Computed values

* (001) α-cristobalite silicon dioxide surface (space group No. 92), slab thickness = 5.2 Å: DFT-PBE ionization potential 7.6 eV [lab value: SiO2 (amorphous): ionisation energy 9.4 eV]
* (11-20) ordered Sn0.25Si0.25Ge0.5 surface (space group No. 160), 4.1 Å thick hydrogen-passivated film: DFT-PBEsol ionization potential 5.0 eV
* NaSnN (space group P63mc), (11-20) surface, 10.0 Å film: DFT-PBEsol ionization potential 3.5 eV
* wurtzite InSb (space group P63mc), (10-10) surface, 4.0 Å film: hybrid DFT (HSE06) ionization potential 5.2 eV [lab value: InSb (F-43m): ionisation energy 4.77 eV (photothreshold)]
* YBiTe3 (space group R3m), sheet, 1 layer: DFT-PBE (remark: doubtful) ionization potential 6.0 eV
* (010) Al1 B3 N3 P1 surface (space group No. 8), slab thickness = 7.0 Å: LAK ionization potential 5.2 eV
* (010) monoclinic hafnium dioxide surface, slab thickness = 5.2 Å: DFT-PBEsol ionization potential 3.9 eV
* (11-20) ordered AlP0.5As0.25Sb0.25 surface (space group No. 160), slab thickness = 4.1 Å: DFT-PBE ionization potential 5.6 eV
* corundum-type In2O3 (space group R-3c), (0001) surface, 4.8 Å film: HSE06@PBE ionization potential 6.7 eV [lab value: In2O3 (Ia-3): ionisation energy 8.15 eV]
* In5AlN6 (space group P31m), (10-10) surface, 10.4 Å film: PW91 ionization potential 5.4 eV
* Mg4PBr5 (space group P-62m), (10-10) surface, 20.4 Å film: r2SCAN+rVV10 ionization potential 5.7 eV
* CdCl2-type cobalt dichloride, free-standing 2D crystal, N = 2 layers: rev-vdW-DF2 ionization potential 6.4 eV